Computed values

When the etch step (*O)SiF3 + HCl(g) → *OH + SiClF3(g) (HCl breaking the last Si-O back bond; once the site has reacted with 1 HF) on a-SiO2 (4.1 F/nm²) (reacting Si initially has nearest neighbors F at 1.56, 1.57 and 1.57 Å and O at 1.61 Å and loses its bond to the one at 1.61 Å, 1.45 nm² cell) is calculated with HSE06-D3(BJ)//r2SCAN+rVV10 (remark: one edge is a state of the slab's back; one patch of a glass that a learned potential made; one site of one small amorphous model; the surface is metastable, as it has a lower form), the calculated energy gap Eg of the thin slab with its surface states prior to the reaction is 7.62 eV, the highest occupied level of the slab relative to the vacuum level before reaction is -9.85 eV, the E_LUMO (slab, before reaction, vs. vacuum) is -2.23 eV, the calculated band gap of the thin slab at the transition state, including surface states is 6.61 eV, the calculated Eg (thin slab with surface states, after the step, any gaseous product desorbed) is 7.56 eV and the E_HOMO − E_vac of the slab (after the step, any gaseous product desorbed) is -9.90 eV.